Simulation summary

formula  symmetry  system  method  remark  result
Nb4Zn3  P6/mmm  -  PET-OMat-S (machine-learned potential)  -  compression modulus 144 GPa
AsS2  C2/m  -  r2SCAN+D3(BJ)  -  conduction-band effective mass 0.45 m₀
SnReS4  C2/m  -  r2SCAN+rVV10  -  mean atomic volume 21 A^3/atom
AgIrRh₄Ni₂Al₈  Imm2  -  DFT (PBEsol)  -  mean atomic volume 13 A^3/atom
TaNi₂Mo₈  C2/m  -  HSE06 hybrid DFT  -  ΔEf 0.2 eV atom⁻¹
B2 RhIn  -  (110)-plane biaxial strain: +0.5%  PBEsol+DMFT  -  largest paramagnetic-state d-shell local moment at long times 0.086 μB; maximum instantaneous local moment of a d shell 1.145 μB; m*/m_band 1.145
Y₄PtGa₃  Imm2  at 2 GPa  r2SCAN meta-GGA  -  unit-cell edge length a 3.933 Å; length of lattice vector b 4.304 Å; cell length c 21.63 Å; density ρ 6.892 g/cm³; average nearest-neighbor distance 2.817 Å; d_min(Pt–first shell) 2.762 Å
Hf₂Mo₂TiO₁₀  R3m  -  r2SCAN meta-GGA  -  density ρ 8.289 g/cm³; average nearest-neighbor distance 2.117 Å; unit-cell edge length a 3.500 Å; cell length c 42.86 Å; ⟨d⟩ from the Mo site to its 8 NNs 2.139 Å
PbMnWO₆  P312  up-down-up-down spin configuration  HSE06 hybrid DFT  doubtful: the k-mesh, or the interpolation on it, may be too coarse  E − E(FM start) -1.931 meV per Mn atom
Mg₅ZnS₄TeSe  Pm  -  r2SCAN meta-GGA  -  harmonic mean of the directional hole effective masses 0.564 m₀
Li2GaMnSe4  P2/m  spins alternating (010) planes  DFT (PBEsol)  -  mean atomic volume 18 A^3/atom
Ge₃SnC₄  Pm  -  TM  -  DOS within ~0.2 eV of EF 0.245 states/eV per atom
Ti₂Ag₅  R3̄m  at 6 GPa  r2SCAN meta-GGA  -  DOS within ~0.2 eV of EF 0.531 states/eV per atom
Tl₂Mn₃Se₄  Fmmm  -  DFT-LDA  not the ground state  maximum atom-resolved spin moment 2.909 μB
C₃H₆N₈  P1̄  (001)-plane biaxial strain: -1%  r2SCAN+D3(BJ)  -  total energy per atom referenced to zero strain 0.236 meV per atom; avg. in-plane stress (+ = tension) -0.428 GPa
CoNi₇Si₂Ge₂  Pm  at 15 GPa  r2SCAN meta-GGA  -  calculated band-gap energy 0.0 eV
Sr2FeCuO4  C2/m  at 4.5 GPa  DFT (PBEsol)  -  mean atomic volume 14 A^3/atom
CaTiN₂  I4₁/amd  -  RPA@r2SCAN  -  ΔEf -1.3 eV atom⁻¹
RbKMgSnTe₄  P4₂22  -  HSE06 hybrid DFT  -  total-energy difference E − E(ordered I222) 78.29 meV per atom
NiCuAl4  C2/m  -  PET-OMat-S (machine-learned potential)  -  G_VRH 40.22 GPa; modulus of elasticity (Hill average) 107.4 GPa; ν_VRH 0.335; polycrystalline P-wave velocity 5.944 km s⁻¹; transverse acoustic velocity vT in polycrystalline form 2.962 km s⁻¹; Debye temperature from elastic constants 411.6 K
BaPbZr₂O₆  Amm2  -  SevenNet-l3i5 (machine-learned potential)  -  lowest ω_opt(Γ) (< 0 if imaginary) 45.88 1/cm
MgSnBi2  I-42d  -  PET-OMAD-S (machine-learned potential)  -  elastic stiffness coefficient c44 16.26 GPa; ν_VRH 0.336; polycrystalline P-wave velocity 2.844 km s⁻¹; transverse acoustic velocity vT in polycrystalline form 1.415 km s⁻¹; Debye temperature from elastic constants 141.4 K
Zr2TiCo3Cu6  Cmmm  -  r2SCAN+rVV10  doubtful: it includes the strain energy of another functional's geometry  total-energy difference E − E(ordered Fmmm) 1.083 meV per atom
PbHgTe₂  Amm2  at 4 GPa  rMS-RPBEl  -  calculated band-gap energy 0.0 eV